First-principles data

Crystal & Symmetry & System & Method & Remark & Result \\
\hline
CdMgO4Sn2 & P4mm & - & r²SCAN+rVV10 & - & computed band gap 1.32 eV \\
B2CLaRh2 & I4/mmm & - & WC & - & density of states within about 0.2 eV of the Fermi level 0.379 states/eV per atom \\
Bi2MgS6Ti & R3 & - & r2SCAN & doubtful: it includes the strain energy of another functional's geometry & energy of formation -0.96 eV/atom \\
SnSrTi2O6 & P4mm & - & PBE+U & doubtful: it relaxed to a cell whose proportions differ from the given one's by over 8% & volume 12.5 Å³/atom \\
La2MoN2O2 & P-6m2 & at 1.5 GPa & PBEsol & doubtful & spin polarisation near the Fermi level -17.24 % \\
Al3Eu5Ga2Sn & P-6m2 & - & PBE+U & - & lattice constant a 5.719 Å; lattice constant c 10.59 Å \\
MoO4W & P-6m2 & -1% uniaxial strain along [1-100] & PBE+D3(BJ) & - & energy relative to the unstrained cell 1.668 meV/atom; uniaxial stress, positive in tension -4.557 GPa \\
Nb2P3Ta & P-6m2 & - & PET-OMAD-S (machine-learned potential) & - & bulk modulus 182 GPa \\